{"compound": "BaSSnTe", "space_group": "P4mm, no. 99", "method": "HSE06", "calculated lowest direct bandgap [eV]": 0.86}
{"compound": "NaIn2AlF6", "space_group": "Fm-3m", "method": "HSE06", "net spin moment [μB per atom]": 0.00}
{"compound": "Ag2ZnCl4", "space_group": "I-42m", "method": "r2SCAN", "high-frequency dielectric constant ε∞ (r2SCAN)": 3.18}
{"compound": "PdS2Tl2", "space_group": "Pbam, no. 55", "method": "r2SCAN", "volume per atom [Å3/atom]": 24.0}
{"compound": "Li2CaSnS4", "space_group": "I-42m", "method": "PBEsol", "maximum e33 over all orientations [C m⁻²]": 0.69, "maximum longitudinal piezoelectric charge constant [pC/N]": 21.7, "peak longitudinal piezo voltage constant g [mV m/N]": 136.9, "max. piezoelectric d_shear over all cuts [pC/N]": 77.3, "hydrostatic charge constant (dh) [pC/N]": 0.0, "largest squared coupling factor for thickness-extensional (TE) vibration of a plate [%]": 5.4}
{"compound": "Hf2Zn", "space_group": "I4/mmm, no. 139", "method": "r2SCAN", "intrinsic resistivity at 300 K [μΩ cm]": 30.9}
{"compound": "BaCS3", "space_group": "R3m", "method": "HSE06", "calculated lowest direct bandgap [eV]": 1.78}
{"compound": "CRu", "space_group": "F-43m, no. 216", "method": "r2SCAN", "net spin moment [μB per atom]": 0.00}
{"compound": "La2O2Te", "space_group": "I4/mmm, no. 139", "method": "r2SCAN", "calculated lowest direct bandgap [eV]": 2.58}
{"compound": "AuK3Te2", "space_group": "R-3c, no. 167", "method": "r²SCAN+rVV10", "formation enthalpy [eV per atom]": -0.98}
{"compound": "ILiO4", "space_group": "I-4, no. 82", "system": "spin polarization neglected", "method": "r2SCAN", "crystallographic density Dx [g cm⁻³]": 2.87, "E_coh per atom [eV per atom]": 3.02}
{"compound": "Br2NbO", "space_group": "P-1, no. 2", "method": "HSE06", "calculated lowest direct bandgap [eV]": 1.94}
{"compound": "chalcopyrite CaGeN2", "method": "r²SCAN, of the electrons alone, at long wavelengths", "index of refraction": 2.278, "optical anisotropy Δn": 0.071}
{"compound": "Bi2Mg2Sr", "space_group": "P-3m1, no. 164", "method": "r²SCAN+rVV10", "crystallographic density Dx [g cm⁻³]": 5.82, "energy relative to competing phases [meV atom⁻¹]": -105, "E_coh per atom [eV per atom]": 2.89}
{"compound": "AsBrIn2Se", "space_group": "Cmc2_1, no. 36", "method": "a calculation of effective masses (r²SCAN on HSE06's structure, without spin-orbit coupling)", "smallest principal effective mass of holes [mₑ]": 0.32, "effective hole mass mh* along the direction of largest mass [mₑ]": 13.03, "energy separation to the next band at the valence band maximum [eV]": 0.12, "closest approach in energy of the next band to the lowest conduction band in the vicinity of the CBM [eV]": 0.64, "smallest energy separation to the next band among states near the valence band maximum [eV]": 0.03, "larger of the average electron and hole effective masses in r2SCAN [mₑ]": 0.88}
{"compound": "ZrTi2S6", "space_group": "P-31m", "method": "r2SCAN", "net spin moment [μB per atom]": 0.00}
{"compound": "Ac3Sn", "space_group": "Pm-3m", "method": "r2SCAN", "formation enthalpy [eV per atom]": -0.40}
{"compound": "O2Te", "space_group": "P2_12_12_1, no. 19", "method": "G0W0 from r²SCAN (with r²SCAN's spin-orbit coupling added)", "calculated smallest direct gap from G0W0 with spin-orbit coupling [eV]": 4.73, "smallest vertical gap minus band gap by single-shot GW including spin-orbit effects [eV]": 0.13}
{"compound": "Eu2SnF6", "space_group": "P-3m1", "system": "U: 5, valence: 2", "method": "r²SCAN+U, with Eu²⁺ and U = 5 eV", "energy position of the topmost occupied 4f state from r²SCAN+U [eV]": 2.5, "lowest-lying empty 4f level position calculated with r2SCAN + Hubbard U [eV]": 13.2}
{"compound": "BaO3Po", "space_group": "Pm-3m, no. 221", "method": "r²SCAN+rVV10", "net spin moment [μB per atom]": 0.00}
{"compound": "PbSb2Te4", "space_group": "R-3m, no. 166", "method": "optB86b-vdW", "calculated bandgap energy [eV]": 0.12}
{"compound": "LaNaO2", "space_group": "Fd-3m, no. 227", "method": "PBEsol, Reuss's bound at 300 K", "PBEsol-calculated K_Reuss at room temperature [GPa]": 66.3}
{"compound": "AlBiS3", "space_group": "Ama2, no. 40", "method": "r²SCAN+rVV10", "crystallographic density Dx [g cm⁻³]": 4.30, "energy relative to competing phases [meV atom⁻¹]": 51, "E_coh per atom [eV per atom]": 3.91}
{"compound": "antiperovskite Mn3NZn", "method": "r²SCAN, from the Fermi surface", "average Drude plasma frequency [eV]": 1.92}
{"compound": "BBiLa3", "space_group": "Pm-3m, no. 221", "method": "r2SCAN", "formation enthalpy [eV per atom]": -0.52}
{"compound": "H5La2", "space_group": "P4/mmm, no. 123", "method": "r²SCAN+rVV10", "formation enthalpy [eV per atom]": -0.73}
{"compound": "CIn2O5", "space_group": "Cm, no. 8", "method": "a calculation of effective masses (r²SCAN on HSE06's structure, without spin-orbit coupling)", "absolute VBM offset between spin channels [eV]": 0.00}
{"compound": "CaLi2O4Ti", "space_group": "I-42m, no. 121", "method": "r²SCAN, of the electrons alone, at long wavelengths", "index of refraction": 1.877, "optical anisotropy Δn": 0.009}
{"compound": "Rb3TlPb4O6", "space_group": "R3", "method": "r2SCAN", "net spin moment [μB per atom]": 0.00}
{"compound": "B2S2Se2Sr", "space_group": "Cc, no. 9", "method": "HSE06", "calculated lowest direct bandgap [eV]": 3.00}
{"compound": "MgIr2Al", "space_group": "P4/mmm", "method": "r2SCAN", "crystallographic density Dx [g cm⁻³]": 12.91, "energy relative to competing phases [meV atom⁻¹]": 2, "E_coh per atom [eV per atom]": 5.66, "electronic DOS g(EF) [per eV per atom]": 0.23}
{"compound": "Co5Li3O10", "space_group": "C2/m, no. 12", "system": "element: Li", "method": "harmonic phonons (r²SCAN+U, with PBEsol+U's Born charges)", "r2SCAN+U rms vibrational amplitude of Li per Cartesian direction at 0 K [angstrom]": 0.093, "r2SCAN+U rms vibrational amplitude of Li per Cartesian direction at 298 K [angstrom]": 0.130}